First-principles data

| compound | functional | remark | ideal work of separation [J/m^2] | adhesion work (no more than twice the surface energy of the metal) [J/m^2] | equilibrium contact angle [deg] |
|---|---|---|---|---|---|
| Cu(111) on HfO2(001) (baddeleyite structure) | r²SCAN+rVV10 | this method failed a lab check: a work of adhesion's change between two substrates | 1.06 | 1.06 | 115 |
| Re(0001) on Ta3N5(110) (pseudobrookite structure) | r²SCAN+rVV10 | this method failed its lab check | 2.19 | 2.19 | 109 |